DFT results

Task: estimate the r2SCAN+rVV10 result for Y<sub>4</sub>GeBi<sub>2</sub>Se in #10.
Answer: mean imaginary dielectric constant ε₂ due to interband transitions at wavelengths of 800 to 2500 nm 13

Task: estimate the DFT-r2SCAN result for ErNiGe<sub>3</sub> in #65.
Answer: mean imaginary dielectric constant ε₂ due to interband transitions at wavelengths of 800 to 2500 nm 26

Task: estimate the DFT-r2SCAN result for Ir<sub>6</sub>InB<sub>5</sub> in #12.
Answer: mean imaginary dielectric constant ε₂ due to interband transitions at wavelengths of 800 to 2500 nm 31

Task: estimate the DFT-r2SCAN result for Rh3GeB in P4/mbm.
Answer: mean imaginary dielectric constant ε₂ due to interband transitions at wavelengths of 800 to 2500 nm 32

Task: estimate the DFT-r2SCAN result for Ba2Ga5Sn3 in P-4m2.
Answer: mean imaginary dielectric constant ε₂ due to interband transitions at wavelengths of 800 to 2500 nm 30

Q: What does DFT-r2SCAN give for ZrSnGe in #63?
A: The mean imaginary dielectric constant ε₂ due to interband transitions at wavelengths of 800 to 2500 nm is 37.

Task: estimate the DFT-r2SCAN result for Y<sub>2</sub>InGa in #123.
Answer: mean imaginary dielectric constant ε₂ due to interband transitions at wavelengths of 800 to 2500 nm 32

Task: estimate the DFT-r2SCAN result for V<sub>5</sub>GeB<sub>2</sub> in #140.
Answer: mean imaginary dielectric constant ε₂ due to interband transitions at wavelengths of 800 to 2500 nm 42